{"compound": "α-cristobalite SiO₂(101) surface with 4.9 Cl atoms per nm²", "system": "reaction Mo(PhEt)2 → Mo(PhEt)* + PhEt (Mo(PhEt)2 = bis(ethylbenzene)molybdenum), 1.63 nm² cell", "method": "r2SCAN+rVV10", "Bader charge on the reacting Cl atom in the transition state [e]": -0.81, "Bader charge on the reacting Mo atom in the transition state [e]": 0.93}